First-principles data

amorphous HfO2 on an amorphous InGaZn4O7 substrate, Zn atom (bonded to 4 O at 1.95 to 2.06 Å; 3.2 Å from the defect's centre; 1.8 Å into the amorphous InGaZn4O7 from the interface) at an O vacancy with added 2 H (charge +4; 1.2 Å into the amorphous InGaZn4O7 from the interface) in a stack by HSE06 ΔSCF (remark: atoms' shifts narrowly missed their lab check; one small model of the interface; includes a wider rearrangement of the stack; the passivant doesn't stay bonded at the defect) => defect-induced shift in the Zn 2p binding energy of the same atom 0.84 eV
NbF6⁻ (aq), octahedral coordination, spin singlet by B3LYP-D4/C-PCM with no outer waters => length of the Nb–F bond 1.915 Å
AlN (0001) face bearing NH3 on one in four first-layer Al atoms and NH2 on all the others, once Br has displaced 3.0 NH2/nm², lateral cell area of 1.00 nm² by r2SCAN+rVV10 (remark: a rebuilt layer, which a real surface needn't reach; the polar slab has an unscreened field) => VBM of the upper half of the slab vs. vacuum -6.43 eV, E_LUMO − E_vac for the upper half of the slab -2.15 eV
MoBr3 (P63/mcm) by r2SCAN+rVV10//rev-vdW-DF2 (remark: not checked against measurements; has imaginary modes; open d shells are described poorly without a U) => harmonic formation enthalpy at 298 K relative to solid Mo and gaseous Br2 at 1 bar -0.991 eV per atom
LiRhAl2 (Fm-3m) by PBEsol + Boltzmann transport with electron-phonon scattering (remark: the same calculation in r2SCAN missed its lab check) => phonon contribution to the electrical resistivity at 295 K 8.31 μΩ cm, EMFP at 295 K (ρλ product / phonon-limited resistivity) 10.0 nm
adsorbed NH3 on Co/Si-terminated CoSi(100) by rev-vdW-DF2 (remark: this method missed its lab check) => adsorbate binding energy (negative = attractive) -1.23 eV
the Σ17 (223)[1-10] symmetric tilt grain boundary in rock-salt TaC by r2SCAN (remark: not checked against measurements) => separation energy 4.74 J/m^2
V-doped 2H-WS2 (P63/mmc) with 4.17% of W sites substituted (7.7×10²⁰ cm⁻³), bulk layered material, ordered neutral dopants, lattice constants fixed at pristine r2SCAN+rVV10 values, SOC neglected by r2SCAN on r2SCAN+rVV10 geometries (remark: the same calculation in HSE06 missed its lab check) => calculated energy gap change due to doping, between the band edges of host character -0.054 eV
bare Mo(110) vs. methylated amorphous SiO2 standing in for SiOCH, σ(Si-CH3) = 2.8 nm⁻², σ(OH) = 1.4 nm⁻², initial uptake of MoCl5 after the inhibitor bis(dimethylamino)dimethylsilane (100 Pa; a layer with a one-molecule gap in each cell wherever it stays, which leaves SiOCH with none), precursor partial pressure 10 Pa by transition-state theory on r2SCAN+rVV10 (no better than guessing on published processes) (remark: this method missed its lab check on sticking probabilities; first steps on ideal surfaces, not a film's selectivity; one patch of a glass that a learned potential made; the slab may have a lower form; this approach missed its lab check on selectivity; uptake on Mo(110) is rough) => orders of magnitude by which uptake on Mo(110) is faster than on SiOCH at 250 °C 3.3, orders of magnitude by which uptake on Mo(110) is faster than on SiOCH at 400 °C 3.7, orders of magnitude by which uptake on Mo(110) is faster than on SiOCH at 550 °C 3.9
w-AlN with 41.7% Sc on the cation sublattice, ordered as complete columns parallel to c, stress-free conditions, Al28Sc20N48 computational cell, concerted polarization reversal of the whole cell via the layered hexagonal geometry by LDA (remark: the same calculation in r2SCAN+rVV10 missed its lab check; real films switch at far lower fields) => Ec (intrinsic, max. path slope, forward) 6.3 MV/cm, backward-switching intrinsic Ec, from the steepest gradient of the energy–polarization path 6.3 MV/cm
H3PO4-facilitated splitting of the Si–N linkage of SiF3-NHSiH3 (a molecular model of silicon nitride) by water in aqueous media, 3 additional explicit water molecules, 1 M etchant, associative mechanism by PBE0-D3(BJ)/SMD//B3LYP-D4 (remark: this method missed its lab check) => ΔG(separated reactants → adduct Int4) at 25 °C -28.8 kJ mol⁻¹, Gibbs energy at 25 °C of the fifth transition state, in which the silicon–oxygen bond breaks, measured from the separate reactants 11.7 kJ mol⁻¹, relative free energy ΔG of the adduct IM5 at 25 °C (separated reactants taken as zero) -10.0 kJ mol⁻¹, product-complex free energy at 25 °C, referenced to the free reactants -20.5 kJ mol⁻¹
adsorbate layer of CH3O on Mo3Si(110) with Si termination, simulation cell of 1.35 nm² in the surface plane by optB88-vdW//rev-vdW-DF2 (remark: not checked against measurements; the surface itself rearranges; at best metastable in rev-vdW-DF2) => integral formation energy per adsorbate at 12.6 nm⁻² coverage, vs. CH4(g), H2O(g) and H2(g) 0.75 eV
isolated aluminum adatom on an unsupported 2H-MoTe2 monolayer by r2SCAN+rVV10 => equilibrium charge state at midgap 1 e
spinel Ir2CuS4, after r2SCAN structural relaxation by r2SCAN+SOC + Boltzmann transport with a constant mean free path (remark: not checked against measurements) => relative resistivity change in a transverse magnetic field (orbital effect, averaged over three axes, B times mean free path of 100 T nm) 0.87 %, relative resistivity change in a transverse magnetic field (orbital effect, averaged over three axes, B times mean free path of 1000 T nm) 38 %, orbital Δρ∥/ρ0 averaged over three axes at Bℓ = 100 T·nm 0.33 %, orbital Δρ∥/ρ0 averaged over three axes at Bℓ = 1000 T·nm 14 %
sinoite (Si2N2O), V_Si center, charge -3, spin 1/2, about C1 symmetry, nucleus: Si with 3 N at 1.63 to 1.77 Å and 1 O at 1.65 Å, 3.01 Å from the atom with the most spin by HSE06 (remark: the isotropic part lacks core polarization) => isotropic hyperfine constant a(²⁹Si) 9.71 MHz, anisotropic part b of the silicon-29 hyperfine interaction (where A∥ = a + 2b) 0.47 MHz
reaction V(O)(OH)2(OV(O)(OH)2) + H2O = 2 V(O)(OH)3 in aqueous medium, undissociated species, c = 1 mol/L, pure H2O as implicit solvent only by r2SCAN-D4/SMD//B3LYP-D4 (remark: checked against only a few measurements) => Gibbs free energy of reaction at 25 °C 6.1 kJ mol⁻¹
S substituting for Ni at the (101) twin boundary in MnP-type NiSi, one solute atom per 1.01 nm² by r2SCAN (remark: not checked against measurements; the fracture surfaces are metastable) => effect of solute on work of separation, per solute atom, Rice-Wang (positive = cohesion-enhancing, negative = embrittling), without solute rearrangement to other surface sites -2.39 eV, change in work of separation per unit area (solute left in its as-cleaved position) -0.38 J/m^2, free-surface segregation energy ΔE_seg^FS in NiSi, relative to the solute on a substitutional bulk site, with the solute where cleavage leaves it (negative = segregation favored) -4.23 eV
β-Si3N4(0001) with a mixed termination of Si-H at 6.0 nm⁻² and NH at 6.0 nm⁻², reaction Si-H* + BuSH → Si-SBu* + H2 (BuSH = butanethiol), lateral cell area: 1.50 nm² by HSE06-D3(BJ)//r2SCAN+rVV10 (remark: r2SCAN+rVV10 missed its lab check on barriers) => Ea from the adsorbed state 2.08 eV, TS energy relative to separated reactants 1.41 eV
monoclinic ZrO2 (P21/c) alloyed with Al and Ta at 6.25% and 6.25% of the metal sites, respectively, lattice-matched to the polar phase's (001) plane under -2% biaxial strain, own minimum-energy orientation, cation disorder from a single Zr28Al2Ta2O64 SQS by r2SCAN+rVV10 (remark: not checked against measurements) => ⟨ε^S⟩, static relative permittivity 19.4, static permittivity normal to the film at fixed strain, with its long axis along the film's normal and its twofold axis in the film's plane 16.3, one third of the trace of the optical dielectric tensor 4.89, smallest principal component of the clamped static dielectric tensor 16.1, intermediate principal value of the clamped static dielectric tensor 20.8, highest principal static relative permittivity at constant strain 21.2
[Al(C4H4O6)(H2O)4]+ in aqueous media, octahedral, singlet, ligand bound by 1 alcohol O and 1 carboxyl O, protonated at alcohol O and carboxyl O; ligand, in any protonation state: L-tartrate by B3LYP-D4/C-PCM with 12 explicit outer waters => mean bond length from Al to the ligand's alcohol O 1.834 Å, dav(Al–O_carboxyl) 1.896 Å, mean Al–O(H2O) bond length 1.936 Å, number of solute–outer water hydrogen bonds with the solute as donor 8, count of accepted hydrogen bonds from outer-sphere water 6
amorphous WO3 with 4.1 OH per nm² (a model of tungsten's native oxide), reaction O-[C4H13NSi]* + MoO2Cl2 → O-MoOCl2(O[C4H13NSi])* at a full inhibitor layer of bis(dimethylamino)dimethylsilane (bound by SiMe2(NMe2)2 + 2 H* → SiC4H13N* + C2H7N; 2.0 per nm²), less one molecule per cell,, 1.46 nm² cell, gas at 10 Pa by transition-state theory on rev-vdW-DF2//r2SCAN+rVV10 (remark: not checked against measurements; one patch of a glass that a learned potential made; the product can fall back, so it assumes a further step that takes 1 s; with estimated vibrations) => log10 of the net rate per site in s⁻¹ at 250 °C, ignoring competing reactions -13.2, log10 of the net rate per site in s⁻¹ at 400 °C, ignoring competing reactions -13.4, log10 of the net rate per site in s⁻¹ at 550 °C, ignoring competing reactions -13.5
intermediate in the aqueous cleavage of the Si-O bond of Si(CH3)3-OSi(CH3)2(OSi(CH3)3) by OH⁻, 3 further explicit waters, etchant at 1 mol/L, associative path; at this point: adduct by B3LYP-D4/C-PCM => Si–O_LG distance (LG: leaving group) 1.856 Å
α-quartz SiO2, Ga_Si-N_O pair, charge -1, spin 1/2, about C1 symmetry, nucleus: O with 2 Si at 1.61 to 1.63 Å, 2.68 Å from the atom with the most spin by HSE06 => integrated p spin density inside the atomic PAW sphere 0.028 electrons
cation-codoped polar orthorhombic ZrO2 containing Ca (3.12% of cation sites) and Mo (3.12% of cation sites), stress-free, one Zr30CaMoO64 SQS, monodomain, 1 = long axis, 3 = polarization direction with fluorite as the nonpolar reference by PBEsol (remark: not checked against measurements) => piezo coefficient d33 -2.6 pm/V, piezo coefficient d31 -4.7 pm/V, piezo coefficient d32 -3.1 pm/V, piezo coefficient d15 -3.9 pm/V, piezo coefficient d24 10.6 pm/V, d33,f piezo coefficient of a clamped thin film (c-axis direction) -4.95 pm/V